Simulation summary

1. (010)-oriented orthorhombic GaIrLaY surface (space group Amm2), 4.2 Å film: BLYP (remark: doubtful: it includes the strain energy of another functional's geometry) γ_surf 0.7 J/m2
2. rhombohedral CdPbSeTe (space group R3m), neutral Te-on-Pb antisite (TePb), 28-atom cell: DFT-HSE06 computed largest gap near EF 1.022 eV, computed energy gap between occupied and unoccupied states 0.000 eV
3. Sr2In2Al (space group C2/m): r2SCAN+rVV10 density of states within about 0.2 eV of the Fermi energy 0.440 states/eV per atom
4. cubic Ba2BiO6Sn (space group Fm-3m): DFT-r2SCAN density of states within about 0.4 eV of the Fermi energy 0.108 states/eV per atom